r2SCAN+D3(BJ) gives the point defect $\mathrm{v_{Hg}}$ (q = 0) in tetragonal HgAl$_2$Po$_4$ (I$\bar{4}$, #82) (supercell of 35 atoms) a theoretical widest gap in the density of states around E$_F$ of 0.693 eV and a theoretical E$_{gap}$ (HOMO-LUMO) of 0.000 eV.